First-principles data

Cu<sub>2</sub>MnP<sub>2</sub>O<sub>8</sub> (P-1, triclinic) / r²SCAN+U (remark: the magnetic order is undecided) / total magnetic moment per atom 0.00 μB per atom
SrBr2 (P42/mnm) / hybrid DFT (HSE06) / calculated E<sub>gap</sub> 5.62 eV
Zn2AlO2(AsO4) (Cmcm) / r²SCAN+rVV10 / calculated minimum direct band gap 2.46 eV
RuO<sub>7</sub>N<sub>2</sub> (P4bm, tetragonal) / r²SCAN+rVV10 / calculated minimum direct band gap 0.84 eV
FeHf<sub>4</sub>C<sub>3</sub> (P6<sub>3</sub>/mmc, hexagonal) / DFT (r2SCAN) / maximum atomic magnetic moment μ<sub>max</sub> 2.42 μB / μ<sub>0M</sub> 0.00 T / magnitude of the spin polarisation of the Fermi-level density of states 0.00 % / ferromagnetic stabilization energy relative to the lowest competing magnetic order -8 meV per magnetic atom
Hg<sub>2</sub>Ag<sub>2</sub>GeO<sub>5</sub> (C2, monoclinic) / r²SCAN+rVV10 / volume 15.2 Å³/atom
AuPd<sub>6</sub>Fe (P4/mmm, tetragonal) / DFT (r2SCAN) / total magnetic moment per atom 0.64 μB per atom
AlVO2(BO3) (P-1) / r²SCAN+U / crystal density 4.04 g/cm³ / energy relative to the most stable decomposition products 10 meV per atom
MgReN3 (Aem2) / hybrid DFT (HSE06) / calculated E<sub>gap</sub> 1.63 eV
Sc<sub>3</sub>HO<sub>2</sub>S<sub>2</sub> (P3m1, trigonal) / r²SCAN+rVV10 / total magnetic moment per atom 0.00 μB per atom
orthorhombic CuAl₂SbO₆ (Pnnm) / r²SCAN+rVV10 / calculated minimum direct band gap 0.85 eV
SiP<sub>2</sub>N<sub>4</sub>S (P2<sub>1</sub>, monoclinic) / r²SCAN+rVV10 / crystal density 2.85 g/cm³ / energy relative to the most stable decomposition products 142 meV per atom / atomization energy per atom 4.80 eV per atom
Ni<sub>9</sub>Fe<sub>11</sub>Si<sub>12</sub> (Amm2, orthorhombic) / DFT (PBEsol) / maximum atomic magnetic moment μ<sub>max</sub> 1.72 μB / μ<sub>0M</sub> 0.00 T / magnitude of the spin polarisation of the Fermi-level density of states 0.00 % / ferromagnetic stabilization energy relative to the lowest competing magnetic order -26 meV per magnetic atom
MnFe4Al3 (I4/mmm) / DFT (r2SCAN) / volume 12.6 Å³/atom
CuGa (P4/mmm) / DFT (r2SCAN) / enthalpy of formation -0.07 eV per atom
Sr<sub>10</sub>Ba<sub>5</sub>Na<sub>2</sub>Si<sub>32</sub> (P1, triclinic) / hybrid DFT (HSE06) / calculated band-gap energy (incl. SOC) 1.23 eV